| compound | space group | case | theory | remark | result |
|---|---|---|---|---|---|
| tetragonal TiTa2Al2 | P4/mbm | - | r2SCAN meta-GGA | - | density of electronic states g(E) within roughly 0.2 eV on either side of the Fermi level 0.582 states/eV per atom; Hill-averaged shear modulus G_H 108.8 GPa; Young's modulus E in the Hill approximation 266.9 GPa; elastic stiffness coefficient c11 297.6 GPa; elastic stiffness coefficient c12 66.01 GPa; elastic stiffness coefficient c13 126.2 GPa |
| rhombohedral Ta5V2 | R-3m | - | DFT-LDA | - | density of electronic states g(E) within roughly 0.2 eV on either side of the Fermi level 1.399 states/eV per atom |
| orthorhombic HfNi2Ru4Zn | Amm2 | -2.25% biaxial strain in the (001) plane, other dimensions held | HSE06 hybrid DFT | - | density of electronic states g(E) within roughly 0.2 eV on either side of the Fermi level 0.617 states/eV per atom; total energy per atom referenced to zero strain 23.93 meV/atom; average in-plane stress (σ_xx + σ_yy)/2 (tensile > 0) -13.14 GPa |
| orthorhombic MnFe4PdPt2 | Pmmm | on the lattice of MnFe4PdNi2 | DFT (PBEsol) | doubtful | density of electronic states g(E) within roughly 0.2 eV on either side of the Fermi level 0.796 states/eV per atom; spin polarization near the Fermi level -28.42 %; highest spin magnetic moment among all atomic sites 2.541 μ_B |
| CaRh3Sn2 | P6/mmm | - | MS1 | doubtful | density of electronic states g(E) within roughly 0.2 eV on either side of the Fermi level 0.359 states/eV per atom |
| monoclinic LaZnGa | C2/m | - | HSE06 hybrid DFT | - | density of electronic states g(E) within roughly 0.2 eV on either side of the Fermi level 0.330 states/eV per atom |
| cubic Laves phase CaPt2 | - | on the lattice of CaRh2 | DFT-LDA | - | density of electronic states g(E) within roughly 0.2 eV on either side of the Fermi level 0.713 states/eV per atom |
| tetragonal AuCu2GaS4 | I-42m | +2% biaxial strain in the (001) plane, other dimensions held | HSE06 hybrid DFT | - | density of electronic states g(E) within roughly 0.2 eV on either side of the Fermi level 0.517 states/eV per atom |
| hexagonal Sn2GePb | P-6m2 | - | DFT-LDA | - | density of electronic states g(E) within roughly 0.2 eV on either side of the Fermi level 0.202 states/eV per atom |
| trigonal Ti3SbO2 | P-3m1 | at 3 GPa | optB88-vdW | - | density of electronic states g(E) within roughly 0.2 eV on either side of the Fermi level 0.839 states/eV per atom |
| Co3PdNi2 | Amm2 | - | r2SCAN meta-GGA | - | density of electronic states g(E) within roughly 0.2 eV on either side of the Fermi level 0.729 states/eV per atom; spin polarization near the Fermi level -63.51 %; highest spin magnetic moment among all atomic sites 2.063 μ_B |
| rhombohedral HfZrTaS6 | R3 | on the lattice of HfZrTaSe6 | HSE06+D3(BJ) | - | density of electronic states g(E) within roughly 0.2 eV on either side of the Fermi level 0.387 states/eV per atom |
| Sr2PtZn3Ga4 | P-4m2 | - | r2SCAN+SOC | - | density of electronic states g(E) within roughly 0.2 eV on either side of the Fermi level 0.405 states/eV per atom |
| trigonal NbWMoS6 | P3m1 | - | r2SCAN+D3(BJ) | - | density of electronic states g(E) within roughly 0.2 eV on either side of the Fermi level 0.290 states/eV per atom |
| rhombohedral NiAgCu5 | R3m | - | SOGGA | - | density of electronic states g(E) within roughly 0.2 eV on either side of the Fermi level 0.452 states/eV per atom |
| orthorhombic MgCdNi4Ga2 | Cmmm | on the lattice of MgCdPt4Ga2 | HSE03 | - | density of electronic states g(E) within roughly 0.2 eV on either side of the Fermi level 0.415 states/eV per atom |